DFT results

Nb₂O₅ in Pbam, No. 55, +1.5% biaxial (001) strain at constant perpendicular cell length; PBE; calculated band gap 2.44 eV [experiment: unstrained Nb2O5 (amorphous): band gap = 3.4 eV]